Simulation summary

At the RPBE on r2SCAN+rVV10 geometries level, a shorted capacitor of polar (Pca21) ZrO2 (001) between Mo(110) electrodes (8 cation planes thick, bcc Mo strained to fit the film, abrupt single-domain model, polarization counted from cubic fluorite, with 1/2 N added for each outermost cation at its top interface, polarized away from the top interface) (remark: not checked against measurements; includes any change in the interface's reconstruction) shows an energy relative to the stoichiometric interface (N2 reference at 0 K, uncorrected) of -1.38 eV per N added.